Simulation summary

According to RPBE on r2SCAN geometries, Mo_Hf substitutional defect in amorphous Hf41Si11N48 (average over sites) (remark: not checked against measurements; a learned potential made the glass; some hops differ from the host atom's; sites were chosen for an easy hop of the host's atom) has a binding energy to a neighbouring Hf vacancy (positive if they attract) of -0.42 eV.